Crystal & Symmetry & Functional & E_f [eV per atom] \\
\hline
rhombohedral SnPbSSe & #160 & PBEsol & -0.50 \\